| crystal | space group | functional | result | experiment |
|---|---|---|---|---|
| InSc3O6 | R-3 | DFT (PBEsol) | C33 197.0 GPa; C44 60.18 GPa; ν_VRH 0.288; isotropic aggregate V_P 7.269 km s⁻¹; polycrystalline shear wave velocity 3.963 km s⁻¹; Debye temperature from elastic wave velocities 566.4 K | - |
| TiPtAl₅ | P4/mmm, #123 | DFT (PBEsol) | C33 186.4 GPa; C44 58.88 GPa; ν_VRH 0.299; isotropic aggregate V_P 5.959 km s⁻¹; polycrystalline shear wave velocity 3.191 km s⁻¹; Debye temperature from elastic wave velocities 419.0 K | - |
| BaAg₃Ge | I4mm, #107 | HSE06 hybrid DFT | C33 79.54 GPa; C44 17.22 GPa; ν_VRH 0.334; isotropic aggregate V_P 3.283 km s⁻¹; polycrystalline shear wave velocity 1.639 km s⁻¹; Debye temperature from elastic wave velocities 188.8 K | - |
| CdGa2S4 | P-42m | HSE06 hybrid DFT | C33 68.60 GPa; C44 27.93 GPa; ν_VRH 0.301; isotropic aggregate V_P 4.693 km s⁻¹; polycrystalline shear wave velocity 2.504 km s⁻¹; Debye temperature from elastic wave velocities 293.2 K | CdGa2S4 (phase not stated): Debye temperature 394 K (100 K, calorimetric, effective value from heat capacity at the stated temperature) |
| Nb₄C₂PS | P6̄m2, #187 | DFT (PBEsol) | C33 362.2 GPa; C44 161.5 GPa; ν_VRH 0.265; isotropic aggregate V_P 7.450 km s⁻¹; polycrystalline shear wave velocity 4.212 km s⁻¹; Debye temperature from elastic wave velocities 587.9 K | - |
| Sc₃PdNi₂ | P4/mmm, #123 | DFT (PBEsol) | C33 169.4 GPa; C44 50.88 GPa; direction-averaged ω_p 6.064 eV; ab-plane unscreened plasma frequency 6.072 eV; c-axis Drude plasma frequency 6.048 eV; ρ × λ (directional average) 7.946 10⁻¹⁶ Ω m² | - |
| Zr₄Ge₂CN | P3̄m1, #164 | DFT (PBEsol) | C33 276.9 GPa; C44 117.5 GPa; ν_VRH 0.260; isotropic aggregate V_P 6.381 km s⁻¹; polycrystalline shear wave velocity 3.634 km s⁻¹; Debye temperature from elastic wave velocities 479.2 K | - |
| Al4NAs2Bi | I-4 | DFT (PBEsol) | C33 105.8 GPa; C44 51.00 GPa; ν_VRH 0.296; isotropic aggregate V_P 5.172 km s⁻¹; polycrystalline shear wave velocity 2.786 km s⁻¹; Debye temperature from elastic wave velocities 338.1 K | - |
| Hf₄SnPbAs₆ | I4̄2m, #121 | DFT (PBEsol) | C33 200.3 GPa; C44 24.70 GPa; ν_VRH 0.323; isotropic aggregate V_P 4.063 km s⁻¹; polycrystalline shear wave velocity 2.078 km s⁻¹; Debye temperature from elastic wave velocities 255.5 K | - |
| SrTa₂Si₂C | P4/mmm, #123 | SOGGA11 | C33 172.1 GPa; C44 72.36 GPa; ν_VRH 0.254; isotropic aggregate V_P 5.274 km s⁻¹; polycrystalline shear wave velocity 3.027 km s⁻¹; Debye temperature from elastic wave velocities 378.0 K | - |
| AuCu₆Ge | P6̄m2, #187 | DFT (PBEsol) | C33 248.1 GPa; C44 41.49 GPa; ν_VRH 0.361; isotropic aggregate V_P 4.562 km s⁻¹; polycrystalline shear wave velocity 2.127 km s⁻¹; Debye temperature from elastic wave velocities 306.9 K | - |
| Ga₂AlN₂P | P3m1, #156 | DFT (PBEsol) | C33 261.0 GPa; C44 60.80 GPa; ν_VRH 0.286; Vickers hardness (empirical model) 10.23 GPa; isotropic aggregate V_P 7.032 km s⁻¹; polycrystalline shear wave velocity 3.853 km s⁻¹ | - |